Calculated properties

According to PET-OMat-S (machine-learned potential), Ti6Fe3CoZn2 in I4mm (remark: doubtful: the cell and its end members may not have kept one structure) has a mixing enthalpy with respect to P4/mmm Ti3Fe2Zn and P4/mmm Ti3Co2Zn of 0.659 meV per atom.